DFT results

crystal & case & method & remark & energy to detach one atom as an isolated adatom [eV] \\
\hline
a 6-atom Ru cluster on α-cristobalite SiO2(101) with 4.9 F per nm² & lowest form found, unreacted with the surface & r²SCAN+rVV10 & this method missed its lab check; rests on an intact structure that is metastable against reacting with the surface; the program warned about an electronic state & 4.01 \\